DFT (r2SCAN) gives substitutional Au on the Ti site in rutile (titania) (charge state -3) a Bader charge of O (mean over 2 atoms 2.1 Å from the defect's centre) of -1.06 e, a Bader charge of O (mean over 4 atoms 2.3 Å from the defect's centre) of -1.06 e, a Bader charge of Ti (one atom 2.9 Å from the defect's centre) of 2.31 e, a Bader charge of Ti (one atom 3.0 Å from the defect's centre) of 2.31 e, a Bader charge of O (mean over 4 atoms 3.5 Å from the defect's centre) of -1.19 e and a Bader charge of Ti (mean over 4 atoms 3.6 Å from the defect's centre) of 2.30 e.
r2SCAN on r2SCAN+rVV10 geometries predicts that an O atom (in HO2; bonded to H and O; donating an H bond to O) of reacted O2 (turned into HO2 (with H from the slab, on C)) on (101) surface of α-cristobalite SiO2 with OCH3 at a coverage of 4.9 nm⁻² (adsorption density 0.61 nm⁻²) (remark: other products may be lower; less sure, as electrons probably drifted into a level that the hole pulls down) has a Bader charge of O (with the core hole, counting its charge) of -0.40 e and an adsorbate's gain of Bader electrons with the core hole (which overstates the charge transfer) of 0.32.
DFT (r2SCAN) gives Al on Sc's site next to a vacancy of O in cubic Sc2O3 (Ia-3) (charge +2, on the Sc site with 6 O at 2.08 to 2.16 Å) a Bader charge of O (one atom 4.7 Å from the defect's centre) of -1.35 e and a Bader charge of O (one atom 5.1 Å from the defect's centre) of -1.35 e.
r2SCAN on r2SCAN+rVV10 geometries predicts that a surface O atom (bonded to 2 Al, and to Mg of the adsorbate; level with the adsorbate-free surface's top heavy atom; one of 2 alike) beside the adsorbed product of the step O-H* + O-Mg(C5H5)* → (O)2Mg* + CpH (earlier: MgCp2 binds at O-H and loses Cp as CpH) on hydroxyl-covered (0001) face of alpha-Al2O3 bearing 15.3 bridged OH groups per square nanometre (adsorption density 0.73 nm⁻²) (remark: the product may have lower forms) has a Bader charge of O (ground state) of -1.63 e, a Bader charge of O (with the core hole, counting its charge) of -0.90 e and a range of the initial-state O 1s shifts over the like atoms (highest less lowest) of 0.16 eV.